First-principles data

HSE06 predicts that Hᵢ× in Sn₃Si₅C₂Ge₆ [P1, No. 1] (32-atom simulation cell) has a calculated energy separation between the highest filled and lowest empty states of 0.000 eV.

r2SCAN+D3(BJ) gives Pb_In in In₂Bi₂Se₅ [P3̄m1, No. 164] (1 of 14 replaced) a calculated energy separation between the highest filled and lowest empty states of 0.000 eV.

HSE06 gives In_Sb× (site 1 of 3) in In₃Al₄As₄Sb₃ [Cm, No. 8] (42-atom simulation cell) (remark: doubtful: the moment doesn't fit the electron count, so bands are partly filled on this k-mesh) a calculated energy separation between the highest filled and lowest empty states of 0.000 eV, a total spin magnetic moment of the cell of 1 μ_B and a max. atomic spin moment ms of 0.128 μ_B.

LDA predicts that Nb_Zr in Cs₂ZrSe₃ [Cmcm, No. 63] (1 of 4 replaced) has a calculated energy separation between the highest filled and lowest empty states of 0.022 eV.

PBEsol+D3 predicts that a neutral P vacancy (site 2 of 2) in Al4NP2As [Pmm2] (32-atom cell) has a calculated energy separation between the highest filled and lowest empty states of 0.000 eV.

HSE06 gives Zn_Li in Na₂Li₂RuO₄ [C2/m, No. 12] (1 of 6 replaced) (remark: not the ground state) a calculated energy separation between the highest filled and lowest empty states of 0.578 eV, a total spin magnetic moment of the cell of 5 μ_B and a max. atomic spin moment ms of 1.268 μ_B.

WC predicts that Mn_Ti (3-fold site) in 413 MAX phase Ti₄AlN₃ (12.5% Mn-doped) (remark: doubtful: the moment doesn't fit the electron count, so bands are partly filled on this k-mesh) has a calculated energy separation between the highest filled and lowest empty states of 0.000 eV.

LDA gives Bi_Te (next to 1 Cd and 3 Hg) in Cd₃HgS₂Te₂ [R3m, No. 160] (1 of 8 replaced) (remark: doubtful: the moment doesn't fit the electron count, so bands are partly filled on this k-mesh) a calculated energy separation between the highest filled and lowest empty states of 0.000 eV.

HISS gives Sn_S (site 2 of 3) in Cu₂CdSiS₄ [Pmn2₁, No. 31] (1 of 16 replaced) a calculated energy separation between the highest filled and lowest empty states of 0.929 eV.

r2SCANh gives Lu_La (6-fold site) in La₃AgO₆ [P2/m, No. 10] (1 of 12 replaced) a calculated energy separation between the highest filled and lowest empty states of 2.214 eV.

MS1 gives ordered Cd₀.₅Hg₀.₅Se [I4̄2d, No. 122] a calculated energy separation between the highest filled and lowest empty states of 0.000 eV.

r2SCAN+rVV10 gives Ti_Fe in ε-FeSi (12.5% Ti-doped) a calculated energy separation between the highest filled and lowest empty states of 0.036 eV.

HSE06 gives In_As× (site 4 of 7) in In₅Ga₂As₇ [P1, No. 1] (28-atom simulation cell) (remark: doubtful: the run may have ended in a false, metastable or unconverged electronic or spin state) a calculated energy separation between the highest filled and lowest empty states of 0.000 eV, a total spin magnetic moment of the cell of 0.000 μ_B and a max. atomic spin moment ms of 0.000 μ_B.

HSE12 gives Pb_Ba in BaOsF₆ [R3̄m, No. 166] (1 of 4 replaced) a calculated energy separation between the highest filled and lowest empty states of 2.821 eV, a total spin magnetic moment of the cell of 8 μ_B and a max. atomic spin moment ms of 1.271 μ_B.

r2SCAN+D4 predicts that B_P× in B₂NP [P4̄m2, No. 115] (64-atom simulation cell) (remark: doubtful: the k-points may have missed a band edge, or a crossing of bands) has a calculated energy separation between the highest filled and lowest empty states of 0.094 eV.

HSE06 predicts that V_As× (site 1 of 5) in In₄Ga₃P₂As₅ [R3m, No. 160] (42-atom simulation cell) has a calculated energy separation between the highest filled and lowest empty states of 0.000 eV.